First-principles data

Within VASP (PBEsol with hybrid band edges), BAs (dopant: Be, doping density: 10^18.1/cm³, growth: 900 °C at anion share 1) is found to have a common logarithm of the number of holes per cubic centimeter of 17.94, an acceptor energy level of 0.0474 eV and a chemical-potential supersaturation of -0.530 eV.